According to MS-PBEl, Cu7Fe (space group Fm-3m) (remark: not the ground state) has a net magnetic moment μ of 0.32 Bohr magnetons per atom.
At the PBEsol+SOC level, Fe3 N2 (space group I4/mmm) shows a theoretical band gap of 0.00 eV.
According to DFT-LDA, Cr1 Mn3 Ni2 (space group Amm2) has a density of states within about 0.2 eV of the Fermi energy of 1.300 states/eV per atom.
According to rev-vdW-DF2, O8 Pt1 S2 (space group C2/m) has a frequency of the lowest Γ-point optical mode (negative values denote imaginary frequencies) of 71.38 cm^-1.
According to SevenNet-l3i5 (machine-learned potential), Co3 Ga1 Mg2 (space group R3̄m) has a frequency of the lowest Γ-point optical mode (negative values denote imaginary frequencies) of 99.49 cm^-1.
According to DFT (PBEsol), B2 O6 Sn1 Zr1 (space group R3̄) has a formation energy from the elements of -2.50 eV atom⁻¹.
According to MVS, Al1 Mg6 Sn1 (space group P4/mmm) (+0.5% isotropic strain within the (100) plane) has a theoretical band gap of 0.00 eV.
According to DFT (r2SCAN), Cr1 Pd12 (space group Im3̄) (remark: not the ground state) has a density of states within about 0.4 eV of the Fermi energy of 1.363 states/eV per atom, a spin polarisation in the vicinity of the Fermi level of 35.48 % and a maximum site-projected spin moment of 3.045 Bohr magnetons.
At the DD-r2SCANH level, C₁₆H₄₈Ge₄Ga₂P₂ (space group P1̄) shows a theoretical direct gap E_g,dir of 6.776 eV.
At the PET-OMat-S+D3(BJ) (machine-learned potential) level, C₂H₈ClNOGe (space group P1̄) (at 4.5 GPa) shows a volume per atom of 8.6 Å3/atom.
According to DFT (r2SCAN), Y4Ir7Pb6 (space group Im-3m) has a density of states within about 0.4 eV of the Fermi energy of 0.374 states/eV per atom, a Hill shear modulus of 73.10 GPa, an E_VRH of 186.6 GPa, an elastic tensor component C11 of 241.1 GPa, an elastic tensor component C12 of 88.31 GPa and an elastic tensor component C44 of 71.00 GPa.
At the DFT (r2SCAN) level, ordered Ta₀.₅Nb₀.₅W (space group Pmmm) (-1.5% isotropic strain within the (001) plane) shows a theoretical band gap of 0.00 eV.